Simulation summary

Task: estimate the vdW-DF2 result for Sn₃Pb₃Si₄Ge₂ (space group Cm) (remark: doubtful: it includes the strain energy of another functional's geometry).
Answer: Sn₃Si₂Ge–Pb₃Si₂Ge mixing energy (Imm2 endmembers as reference) 12.39 meV/atom